Calculated properties

Task: estimate the DFT (r2SCAN) result for Mo$_{2}$WPt$_{6}$Cu$_{3}$ (space group Cmmm).
Answer: distance from W to its farthest first-shell neighbor 2.774 Å

Q: What does DFT (PBEsol) give for Pd$_{4}$Cd$_{3}$ (space group R$\bar{3}$)?
A: The formation energy is -0.37 eV/atom.